formula & space group & theory & computed energy gap [eV] \\
\hline
Pd$_5$AuInSb & Amm2 & MS1 & 0.0 \\